DFT results

lithium gold oxide (LiAuO<sub>2</sub>) (C2/m, monoclinic) by r2SCAN -> density 8.69 g/cm³, cohesive energy 3.61 eV/atom
Fe2I6Ti (C2/m, No. 12) by r2SCAN+U+rVV10 -> density 5.14 g/cm³, energy above competing phases 3 meV/atom
gamma-lithium beryllium silicate by r2SCAN -> density 2.65 g/cm³, energy above competing phases 7 meV/atom, cohesive energy 5.70 eV/atom [observed: Li2BeSiO4 (liberite, Pc): density = 2.688 g/cm³]
Sr<sub>3</sub>(BO<sub>3</sub>)P (P6<sub>3</sub>/mmc, hexagonal) by PBE -> density 3.77 g/cm³, energy above competing phases -32 meV/atom, cohesive energy 5.32 eV/atom